Calculated properties

compound; space group; method; result
BaEuF4; I41/amd; r²SCAN, at 300 K with vibrations; phonon-corrected volume V at 300 K from the r2SCAN meta-GGA 18.33 Å³ per atom
KH; P6_3/mmc, hexagonal; DFT-HSE06; theoretical lowest direct bandgap 4.58 eV
La2ThGeNb2O12; C2/c, monoclinic; DFT-r2SCAN; "mass per unit volume 6.52 g/cm³; formation energy ΔE_cp relative to the most competing phases 10 meV per atom; cohesive energy (E_coh) 6.87 eV per atom"
KPd2Se3; P-3m1, trigonal; r²SCAN+rVV10, without spin-orbit coupling, over all directions; CBM effective mass 0.51 mₑ